Calculated properties

Within HSE, Ca2OS [R-3m] is found to have a volume of 18.2 Å³ per atom.

Within PET-OMat-S (machine-learned potential), Al3Ni2Nb [P4/mmm] is found to have a volume of 13.6 Å³ per atom.

Ge3SbGaTe6 [R3m] was studied in r2SCAN+rVV10, where its volume equals 28.2 Å³ per atom.

Within revTPSS, IrRu [P4/nmm] is found to have a volume of 13.8 Å³ per atom.

V2CGa [R-3m] was studied in SevenNet-0 (machine-learned potential), where its volume equals 12.1 Å³ per atom.

BiNa2Cs [Pmmn] (-1.5% [010] uniaxial strain) was studied in HSE, where its volume equals 41.3 Å³ per atom.

Within HSE, AlScCu2Se4 [I-42m] is found to have a volume of 23.2 Å³ per atom.

Within vdW-DF-cx, IrPt3Si2 [Cm] is found to have a volume of 15.3 Å³ per atom.

InAgNi2 [P4/mmm] was studied in HSE12s, where its volume equals 14.4 Å³ per atom.

MoNbTaSi6 [P2] was studied in GGA-PBEsol, where its volume equals 14.0 Å³ per atom.

ordered Ga0.5Al0.5N [P4/nmm] (under 10 GPa pressure) was studied in PBEsol+D3, where its volume equals 8.6 Å³ per atom.

InNbTi [I4mm] was studied in r²SCAN, where its volume equals 18.8 Å³ per atom.

GaIn2Zr [I4/mmm] was studied in LDA, where its volume equals 19.6 Å³ per atom.

Within GGA-PBEsol, Au3Pt [C2/m] (under biaxial strain of -1.2% in the (001) plane) is found to have a volume of 16.4 Å³ per atom.

Ba3MgO [Pm-3m] (-1% biaxial strain in the (001) plane) was studied in GGA-PBEsol, where its volume equals 33.0 Å³ per atom.

ordered RbNa0.5Li0.5ZnSe2 [C222] was studied in PET-OMat-S (machine-learned potential), where its volume equals 26.7 Å³ per atom.